Calculated properties

With B2GP-PLYP-D3(BJ)//ωB97X-D3(BJ), we obtain for the reaction RhF2(OH)(g) + e⁻ → RhF2(g) + OH⁻(g) (remark: not checked against measurements) a minimum energy thermochemically required for the reaction at 0 K of 0.27 eV.
Calculations on the reaction SiF3(OSi(OSiH3)3) + H2O → SiF3(OH) + Si(OH)(OSiH3)3 in aqueous solution (1 M undissociated species in pure water, implicit solvent only) with PBE0-D3(BJ)/SMD//B3LYP-D4 (remark: checked against only a few measurements) yield a ΔG_rxn at 25 °C of -3.5 kJ/mol.